a regular As-As bond with added Cl near the interface of Al2O3 on As-terminated In0.5Ga0.5As(001), 1.2 Å into the In0.5Ga0.5As from interface 1, the upper As-terminated (001) face of In0.5Ga0.5As against Al2O3
functional: TASK
remark: one site in one model; one charge is only metastable; includes a wider rearrangement of the stack; the same calculation in HSE06 missed its lab check
defect transition level (+2/+1) above EV of In0.5Ga0.5As: -0.43 eV

an As vacancy with added F near the interface of pseudomorphic In0.5Ga0.5As on InP(001), 0.8 Å into the In0.5Ga0.5As from interface 1
functional: r2SCAN meta-GGA
remark: one site in one model; one charge is only metastable; the same calculation in HSE06 missed its lab check
defect transition level (+2/+1) above EV of In0.5Ga0.5As: 0.28 eV